DFT results

Crystal & Symmetry & System & Theory & Result & measured \\
\hline
paraelectric LiNbO$_3$ & - & - & DFT-LDA & ΔE$_f$ -2.89 eV atom⁻¹ & LiNbO3 (R3c): formation enthalpy -1338 kJ/mol, or -2.774 eV/atom \\
CuFe & P-6m2, no. 187 & - & DFT (PBEsol) & density 8.848 g/cc; mean nearest-neighbour distance 2.473 angstrom; lattice constant a 2.473 angstrom; cell parameter along the c axis 4.230 angstrom; avg. NN distance at the Cu site (12 neighbors) 2.513 angstrom & - \\
SrGa$_2$As$_2$ & P2$_1$/c, no. 14 & - & DFT (PBE) & effective mass of electrons 0.32 m_0 & - \\
Sr2InFeO5 & Ima2 & - & r2SCAN meta-GGA & maximum spin magnetic moment on a single atom 3.990 μB & - \\
MgCd2HgSe4 & Pmm2 & -1.5% uniaxial strain along [010] & DFT (PBE) & elastic strain energy 0.954 meV/atom; uniaxial stress (+ tensile, − compressive) -0.645 GPa & - \\
Y2PF3 & Cmmm & at 6 GPa & r2SCAN meta-GGA & V/N 22.0 Å³/atom & - \\
α-quartz SiO$_2$ & - & - & DFT (PBE) & min. optical phonon freq. at Γ (imag. as negative) 112.3 1/cm; ⟨ε$_∞$⟩ 2.418 & electronic permittivity 2.4 (α-quartz) \\
Nb$_2$CN & P4/mmm, no. 123 & - & DFT (PBE) & total energy with respect to the P4/nmm-ordered phase -0.682 meV/atom & - \\
Pd$_3$Nb$_2$Se$_8$ & Pbam, no. 55 & uniaxial strain ∥ [100]: -1.2% & PET-OMat-S+D3(BJ) (machine-learned potential) & V/N 21.5 Å³/atom & - \\
Al3P2As & P3m1 & +1.6% biaxial strain in the (0001) plane & DFT (PBE) & lattice constant a 4.008 angstrom; cell parameter along the c axis 9.590 angstrom; density 2.710 g/cc; mean nearest-neighbour distance 2.407 angstrom; minimum first-shell distance around As 2.466 angstrom; distance from As to its farthest first-shell neighbor 2.478 angstrom & - \\
Sr2HfTiO6 & Pmm2 & +1.5% biaxial strain in the (001) plane & DFT (PBEsol) & V/N 13.2 Å³/atom & - \\
KNbS3 & R3m & - & SevenNet-0 (machine-learned potential) & V/N 24.8 Å³/atom & - \\